Computed values

MnGa2S2Se2 [P1] | PBEsol | lowest zone-center optical phonon frequency (negative if imaginary) 80.27 1/cm
ordered In0.75Al0.25Sb [P3m1, no. 156] | PBEsol | lowest zone-center optical phonon frequency (negative if imaginary) 27.28 1/cm | directionally averaged lattice thermal conductivity κ_L at 300 K 8.471 W/(m K) | κ_L perpendicular to c at 300 K 9.277 W/(m K) | directionally averaged lattice thermal conductivity at 300 K without isotope scattering 8.520 W/(m K)